DFT results

We ran r2SCAN+rVV10 on an M-phase (P21/c) ZrO2 (010) film with 6 layers of metal ions and vacuum on both sides (with 2 NH in place of 2 O per face in a 27 Å² surface unit cell) (remark: not checked against measurements) and found that its Δd_1,2/d_bulk (cation layers counted from the surface, average of both surfaces) is -12.5 %, its Δd_2,3/d_bulk (cation layers counted from the surface, average of both surfaces) is 1.5 % and its Δd_3,4/d_bulk (cation layers counted from the surface, average of both surfaces) is -0.5 %.
When a freestanding (001)-oriented antipolar Pbca HfO2 thin film with a thickness of 6 cation layers (Miller indices referred to a 10.0 × 5.2 × 5.0 Å cell, under +3% biaxial strain, clean surfaces) is calculated with r2SCAN+rVV10 (remark: this method missed its lab check), the Δd_1,2/d_bulk (cation layers counted from the surface, average of both surfaces) is 3.4 %, the Δd_2,3/d_bulk (cation layers counted from the surface, average of both surfaces) is 1.0 % and the Δd_3,4/d_bulk (cation layers counted from the surface, average of both surfaces) is 0.4 %.
We ran r2SCAN+rVV10 on a free-standing Hf0.5Zr0.5O2 slab (parent phase: polar orthorhombic Pca21, orientation: (010), cation layers: 4) ([001] polar axis, Hf and Zr on alternating atomic planes, H2O adsorbed on both surfaces at 2 per 27 Å² each) (remark: not checked against measurements) and found that its Δd_1,2/d_bulk (cation layers counted from the surface, average of both surfaces) is -1.4 % and its Δd_2,3/d_bulk (cation layers counted from the surface, average of both surfaces) is 0.0 %.